DFT results

corundum (alumina), Tc_Al, charge +3, spin 1/2, about C1 symmetry, nucleus: Tc with 6 O at 1.76 to 1.97 Å, part of the defect and with the most spin; PBEsol on HSE06 geometries (remark: transition-metal guests' couplings missed their lab check; the orbital term is left out, and may be large); isotropic ⁹⁹Tc hyperfine coupling a: -228 MHz; axial ⁹⁹Tc hyperfine coupling b (A∥ = a + 2b): -125 MHz
rutile germanium dioxide (space group P42/mnm, No. 136), Tc_Ge, charge +2, spin 1/2, about D2h symmetry, nucleus: Tc with 6 O at 1.88 Å, part of the defect and with the most spin; r2SCAN on HSE06 geometries (remark: transition-metal guests' couplings missed their lab check; the orbital term is left out, and may be large); isotropic ⁹⁹Tc hyperfine coupling a: -247 MHz; axial ⁹⁹Tc hyperfine coupling b (A∥ = a + 2b): -121 MHz